Computed values

[r²SCAN] orthorhombic GaAg3Ba (Imma): interband imaginary permittivity ε″ at 3 eV = 7.5, interband imaginary permittivity ε″ at 5 eV = 4.0
[r²SCAN] tetragonal Al5PdCo2Ti2 (P4/mbm): interband imaginary permittivity ε″ at 0.5 eV = 49, interband imaginary permittivity ε″ at 0.75 eV = 41, interband imaginary permittivity ε″ at 1 eV = 48, interband imaginary permittivity ε″ at 1.25 eV = 39, interband imaginary permittivity ε″ at 1.5 eV = 33, interband imaginary permittivity ε″ at 2 eV = 19